DFT results

non-polar orthorhombic (Pbcn) HfO2 with Zr on 75% of the cation sites, stress-free, one quasi-random Zr24Hf8O64 cell / r2SCAN+rVV10 / pseudocubic short-axis length 4.980 Å / intermediate pseudo-cubic cell parameter 5.202 Å / longest edge of the pseudocubic cell 5.675 Å